Q: What does PBEsol (partly with r²SCAN force constants) + T-matrix and Boltzmann transport give for an In substitutional on C in 4H-SiC (4H polytype, C(h) site, q = -1, no phonon-carrier scattering, defect concentration 1×10²⁰ cm⁻³) (remark: the same calculation in r2SCAN missed its lab check on dopants that give free carriers; the defect's scattering is probably a little low; from a small supercell, whose images affect the defect strongly)?
A: The mode-averaged phonon-defect scattering rate at 2 THz with only the interatomic force constants (IFCs) perturbed is 0.29 ns⁻¹, the mode-averaged phonon-defect scattering rate at 3 THz with only the interatomic force constants (IFCs) perturbed is 1.6 ns⁻¹, the mode-averaged phonon-defect scattering rate at 4 THz with only the interatomic force constants (IFCs) perturbed is 6.0 ns⁻¹, the mode-averaged phonon-defect scattering rate at 6 THz with only the interatomic force constants (IFCs) perturbed is 170 ns⁻¹, the mode-averaged phonon-defect scattering rate at 8 THz with only the interatomic force constants (IFCs) perturbed is 180 ns⁻¹ and the mode-averaged phonon-defect scattering rate at 12 THz with only the interatomic force constants (IFCs) perturbed is 130 ns⁻¹.

Task: estimate the r²SCAN result for SiO$_{2}$ (#152) (low-quartz structure, tension ∥ [0001], all other σ$_{ij}$ = 0).
Answer: energy relative to the unstrained structure at 27.5% tensile strain 341.4 meV per atom, energy relative to the unstrained structure at 30% tensile strain 415.6 meV per atom, energy relative to the unstrained structure at 32.5% tensile strain 497.8 meV per atom, energy relative to the unstrained structure at 35% tensile strain 587.9 meV per atom, energy relative to the unstrained structure at 37.5% tensile strain 685.7 meV per atom and energy relative to the unstrained structure at 40% tensile strain 790.9 meV per atom

Task: estimate the r²SCAN + SOC + Boltzmann transport with a constant mean free path result for L12 Rh$_{3}$Nb (relaxed using the r2SCAN functional) (remark: the same calculation in r2SCAN missed its lab check).
Answer: apparent carrier concentration from the magnitude of the mean Hall coefficient at 295 K 6.47 ×10²² cm⁻³ and Hall mobility at 295 K divided by the mean free path in nm 1.01 cm²/Vs

Task: estimate the binary-encounter-Bethe (BEB) theory on Hartree-Fock orbitals with an ωB97M-V threshold result for gaseous BCl2(NMe3) (name: dichloro(trimethylamine)boron) (remark: not checked against measurements).
Answer: total cross section for ionization by electron impact at 50 eV 17.6 Å², total cross section for ionization by electron impact at 70 eV 18.6 Å², total cross section for ionization by electron impact at 100 eV 18.0 Å², total cross section for ionization by electron impact at 200 eV 14.1 Å², total cross section for ionization by electron impact at 500 eV 8.19 Å² and total cross section for ionization by electron impact at 1000 eV 4.94 Å²